Calculated properties

According to r2SCAN, C13H13NO6 (P-1) has a r2SCAN gap without the coupling of 2.19 eV.
At the r2SCAN level, Ir6Ru2V (C2/m) shows an interband ε2 (0.5 eV) of 233, an interband ε2 (0.75 eV) of 115, an interband ε2 (1 eV) of 77, an interband ε2 (1.25 eV) of 61, an interband ε2 (1.5 eV) of 55 and an interband ε2 (2 eV) of 43.
According to r2SCAN+U+rVV10 shifted to the HSE06 gap, VPbNa2Br6 (R3) has a refractive index at long wavelengths of 1.94, an electronic permittivity of 3.75, a refractive index at 589 nm of 2.00, a birefringence at long wavelengths of 0.001, a birefringence at 589 nm of 0.001 and a Abbe number of 20.
According to r2SCAN, AgPd6Nb (P4/mmm) has a field gradient Vzz (Nb) of -1.36 ×10²¹ V/m², a field gradient's asymmetry (Nb) of 0.00, a quadrupole coupling size (Nb) of 10.5 MHz, a highest NQR line (Nb) of 1.75 MHz, a field gradient Vzz (Ag) of 1.83 ×10²¹ V/m² and a field gradient's asymmetry (Ag) of 0.00.